DFT results

half-Heusler HfCoBi [#216]
functional: PET-OMAD-S (machine-learned potential)
longitudinal speed of sound in a polycrystal: 4.123 km/s
transverse speed of sound in a polycrystal: 2.269 km/s
elastic Debye temperature: 281.9 K

CdHgSeTe [#156]
functional: LAK
remark: doubtful: it includes the strain energy of another functional's geometry
energy of formation: -0.34 eV per atom

MgZrN2 [#141]
functional: HSE06
remark: without LO-TO splitting
top optical phonon: 566 cm⁻¹

CdHgSe2 [P3m1], 2 + 2 superlattice
functional: r2SCAN
density: 6.690 g/cm³
mean distance to the nearest neighbour: 2.665 Å
lattice constant a: 4.357 Å
lattice constant c: 14.22 Å
mean distance from Cd to its 4 nearest neighbours: 2.660 Å
mean distance from Hg to its 4 nearest neighbours: 2.675 Å

Mg2CdZnO4 [#115]
functional: PBEsol
shear modulus (Hill average): 34.15 GPa
Young's modulus (Hill average): 93.75 GPa
elastic constant C11: 189.9 GPa
elastic constant C12: 68.98 GPa
elastic constant C13: 111.7 GPa

CaLaSi2 [#63], on the lattice of BaLaSi2
functional: PBEsol
calculated band gap: 0.00 eV

HfPd5 [#65]
functional: r2SCAN
energy of formation: -0.65 eV per atom

Sc3Zr [#123]
functional: rSCAN
energy of formation: 0.04 eV per atom

Mg4Sc4ZnCu [#65]
functional: HSE06
remark: without LO-TO splitting
top optical phonon: 265 cm⁻¹

ScRhFeCd [#119]
functional: PBEsol
volume: 15.5 Å³ per atom

Cu2NiSiS4 [#121]
functional: r2SCAN
remark: not the ground state
net moment: 0.24 μB per atom

Rh5Cu [#123]
functional: HSE06
remark: doubtful: it includes the strain energy of another functional's geometry
energy of formation: 0.04 eV per atom